Cs<sub>2</sub>B<sub>12</sub>H<sub>12</sub> (#202) was studied in r2SCAN, where its 1D u<sub>rms</sub>(Cs) at 0 K equals 0.052 Å, its 1D u<sub>rms</sub>(B) at 0 K equals 0.068 Å and its 1D u<sub>rms</sub>(H) at 0 K equals 0.139 Å.
MgSb2S4 (C2/m) was studied in r2SCAN+rVV10, where its 1D u<sub>rms</sub>(Mg) at 0 K equals 0.060 Å, its 1D u<sub>rms</sub>(Sb) at 0 K equals 0.042 Å and its 1D u<sub>rms</sub>(S) at 0 K equals 0.054 Å.
Within r2SCAN, LaMgSn2 (I-42m) is found to have a 1D u<sub>rms</sub>(La) at 0 K of 0.037 Å, a 1D u<sub>rms</sub>(Mg) at 0 K of 0.071 Å and a 1D u<sub>rms</sub>(Sn) at 0 K of 0.041 Å.
Cu<sub>2</sub>ScInO<sub>4</sub> (#164) was studied in r2SCAN, where its 1D u<sub>rms</sub>(Cu) at 0 K equals 0.051 Å, its 1D u<sub>rms</sub>(Sc) at 0 K equals 0.043 Å, its 1D u<sub>rms</sub>(In) at 0 K equals 0.034 Å and its 1D u<sub>rms</sub>(O) at 0 K equals 0.053 Å.
Within r2SCAN+rVV10, Sr<sub>2</sub>Hf<sub>3</sub>S<sub>8</sub> (#12) is found to have a 1D u<sub>rms</sub>(Sr) at 0 K of 0.044 Å, a 1D u<sub>rms</sub>(Hf) at 0 K of 0.035 Å and a 1D u<sub>rms</sub>(S) at 0 K of 0.052 Å.
Within r2SCAN+rVV10, Sr<sub>3</sub>GeO (#62) is found to have a 1D u<sub>rms</sub>(Sr) at 0 K of 0.045 Å, a 1D u<sub>rms</sub>(Ge) at 0 K of 0.048 Å and a 1D u<sub>rms</sub>(O) at 0 K of 0.061 Å.
Ac<sub>6</sub>OsO<sub>12</sub> (#148) was studied in r2SCAN, where its 1D u<sub>rms</sub>(Ac) at 0 K equals 0.029 Å, its 1D u<sub>rms</sub>(Os) at 0 K equals 0.027 Å and its 1D u<sub>rms</sub>(O) at 0 K equals 0.060 Å.
MgGa<sub>2</sub>Te<sub>2</sub>Se<sub>2</sub> (#1) was studied in r2SCAN+rVV10, where its 1D u<sub>rms</sub>(Mg) at 0 K equals 0.062 Å, its 1D u<sub>rms</sub>(Ga) at 0 K equals 0.046 Å, its 1D u<sub>rms</sub>(Te) at 0 K equals 0.041 Å and its 1D u<sub>rms</sub>(Se) at 0 K equals 0.046 Å.
CsMgF<sub>3</sub> (#221) was studied in r2SCAN, where its 1D u<sub>rms</sub>(Cs) at 0 K equals 0.037 Å, its 1D u<sub>rms</sub>(Mg) at 0 K equals 0.053 Å and its 1D u<sub>rms</sub>(F) at 0 K equals 0.062 Å.
Cu<sub>2</sub>ZnMnTe<sub>4</sub> (#121) was studied in r2SCAN+rVV10, where its 1D u<sub>rms</sub>(Cu) at 0 K equals 0.053 Å, its 1D u<sub>rms</sub>(Zn) at 0 K equals 0.053 Å, its 1D u<sub>rms</sub>(Mn) at 0 K equals 0.052 Å and its 1D u<sub>rms</sub>(Te) at 0 K equals 0.043 Å.
Within r2SCAN, CaMg5P4 (P-3m1) is found to have a 1D u<sub>rms</sub>(Ca) at 0 K of 0.052 Å, a 1D u<sub>rms</sub>(Mg) at 0 K of 0.060 Å and a 1D u<sub>rms</sub>(P) at 0 K of 0.051 Å.
BaMnSbF (P4/nmm) was studied in r2SCAN+rVV10, where its 1D u<sub>rms</sub>(Ba) at 0 K equals 0.039 Å, its 1D u<sub>rms</sub>(Mn) at 0 K equals 0.048 Å, its 1D u<sub>rms</sub>(Sb) at 0 K equals 0.039 Å and its 1D u<sub>rms</sub>(F) at 0 K equals 0.066 Å.
YVO<sub>3</sub> (#15) was studied in r2SCAN+U, where its 1D u<sub>rms</sub>(Y) at 0 K equals 0.037 Å, its 1D u<sub>rms</sub>(V) at 0 K equals 0.036 Å and its 1D u<sub>rms</sub>(O) at 0 K equals 0.055 Å.
Within r2SCAN+rVV10, Ba<sub>2</sub>Cd<sub>2</sub>As<sub>3</sub> (#12) is found to have a 1D u<sub>rms</sub>(Ba) at 0 K of 0.040 Å, a 1D u<sub>rms</sub>(Cd) at 0 K of 0.044 Å and a 1D u<sub>rms</sub>(As) at 0 K of 0.044 Å.
BaZnGe (P63/mmc) was studied in r2SCAN, where its 1D u<sub>rms</sub>(Ba) at 0 K equals 0.042 Å, its 1D u<sub>rms</sub>(Zn) at 0 K equals 0.048 Å and its 1D u<sub>rms</sub>(Ge) at 0 K equals 0.046 Å.
Within r2SCAN, La<sub>3</sub>AgSiSe<sub>7</sub> (#173) is found to have a 1D u<sub>rms</sub>(Ag) at 0 K of 0.046 Å, a 1D u<sub>rms</sub>(La) at 0 K of 0.038 Å, a 1D u<sub>rms</sub>(Si) at 0 K of 0.048 Å and a 1D u<sub>rms</sub>(Se) at 0 K of 0.043 Å.
Ba3Mn2V4O14F2 (C2/m) was studied in r2SCAN+U, where its 1D u<sub>rms</sub>(Ba) at 0 K equals 0.039 Å, its 1D u<sub>rms</sub>(Mn) at 0 K equals 0.045 Å, its 1D u<sub>rms</sub>(V) at 0 K equals 0.041 Å, its 1D u<sub>rms</sub>(O) at 0 K equals 0.064 Å and its 1D u<sub>rms</sub>(F) at 0 K equals 0.064 Å.
Within r2SCAN, BaSeO<sub>4</sub> (#88) is found to have a 1D u<sub>rms</sub>(Ba) at 0 K of 0.040 Å, a 1D u<sub>rms</sub>(Se) at 0 K of 0.039 Å and a 1D u<sub>rms</sub>(O) at 0 K of 0.069 Å.
PrZn<sub>2</sub> (#74) was studied in r2SCAN, where its 1D u<sub>rms</sub>(Pr) at 0 K equals 0.040 Å and its 1D u<sub>rms</sub>(Zn) at 0 K equals 0.049 Å.
Within r2SCAN, LiYb2Cl5 (C2/c) is found to have a 1D u<sub>rms</sub>(Li) at 0 K of 0.105 Å, a 1D u<sub>rms</sub>(Yb) at 0 K of 0.041 Å and a 1D u<sub>rms</sub>(Cl) at 0 K of 0.059 Å.
Within r2SCAN, Ba<sub>5</sub>PN<sub>5</sub> (#12) is found to have a 1D u<sub>rms</sub>(Ba) at 0 K of 0.039 Å, a 1D u<sub>rms</sub>(P) at 0 K of 0.043 Å and a 1D u<sub>rms</sub>(N) at 0 K of 0.064 Å.
Within r2SCAN+rVV10, Nd<sub>2</sub>Te<sub>3</sub> (#62) is found to have a 1D u<sub>rms</sub>(Nd) at 0 K of 0.037 Å and a 1D u<sub>rms</sub>(Te) at 0 K of 0.039 Å.
Within r2SCAN+rVV10, Ag<sub>2</sub>ReCl<sub>6</sub> (#148) is found to have a 1D u<sub>rms</sub>(Ag) at 0 K of 0.067 Å, a 1D u<sub>rms</sub>(Re) at 0 K of 0.036 Å and a 1D u<sub>rms</sub>(Cl) at 0 K of 0.061 Å.
MnGaMoO6 (P42nm) was studied in r2SCAN+U, where its 1D u<sub>rms</sub>(Mn) at 0 K equals 0.034 Å, its 1D u<sub>rms</sub>(Ga) at 0 K equals 0.036 Å, its 1D u<sub>rms</sub>(Mo) at 0 K equals 0.030 Å and its 1D u<sub>rms</sub>(O) at 0 K equals 0.051 Å.
Within r2SCAN, AgPdInO<sub>4</sub> (#74) is found to have a 1D u<sub>rms</sub>(Ag) at 0 K of 0.044 Å, a 1D u<sub>rms</sub>(Pd) at 0 K of 0.030 Å, a 1D u<sub>rms</sub>(In) at 0 K of 0.035 Å and a 1D u<sub>rms</sub>(O) at 0 K of 0.053 Å.
Within r2SCAN+rVV10, Ba<sub>5</sub>OS<sub>4</sub> (#79) is found to have a 1D u<sub>rms</sub>(Ba) at 0 K of 0.041 Å, a 1D u<sub>rms</sub>(O) at 0 K of 0.080 Å and a 1D u<sub>rms</sub>(S) at 0 K of 0.057 Å.
Cs<sub>2</sub>LuF<sub>5</sub> (#12) was studied in r2SCAN, where its 1D u<sub>rms</sub>(Cs) at 0 K equals 0.047 Å, its 1D u<sub>rms</sub>(Lu) at 0 K equals 0.035 Å and its 1D u<sub>rms</sub>(F) at 0 K equals 0.076 Å.
CoMn2O4 (I41/amd) was studied in r2SCAN+U, where its 1D u<sub>rms</sub>(Co) at 0 K equals 0.041 Å, its 1D u<sub>rms</sub>(Mn) at 0 K equals 0.038 Å and its 1D u<sub>rms</sub>(O) at 0 K equals 0.054 Å.
La<sub>2</sub>CuSnO<sub>6</sub> (#11) was studied in r2SCAN, where its 1D u<sub>rms</sub>(La) at 0 K equals 0.034 Å, its 1D u<sub>rms</sub>(Cu) at 0 K equals 0.040 Å, its 1D u<sub>rms</sub>(Sn) at 0 K equals 0.030 Å and its 1D u<sub>rms</sub>(O) at 0 K equals 0.059 Å.
Within r2SCAN, Ti<sub>5</sub>Si<sub>4</sub> (#62) is found to have a 1D u<sub>rms</sub>(Ti) at 0 K of 0.040 Å and a 1D u<sub>rms</sub>(Si) at 0 K of 0.046 Å.
Within r2SCAN+rVV10, Sr<sub>2</sub>ZnBiSb (#36) is found to have a 1D u<sub>rms</sub>(Sr) at 0 K of 0.048 Å, a 1D u<sub>rms</sub>(Zn) at 0 K of 0.052 Å, a 1D u<sub>rms</sub>(Bi) at 0 K of 0.038 Å and a 1D u<sub>rms</sub>(Sb) at 0 K of 0.039 Å.
perovskite KCoF<sub>3</sub> (#221) was studied in r2SCAN+U, where its 1D u<sub>rms</sub>(K) at 0 K equals 0.061 Å, its 1D u<sub>rms</sub>(Co) at 0 K equals 0.039 Å and its 1D u<sub>rms</sub>(F) at 0 K equals 0.070 Å.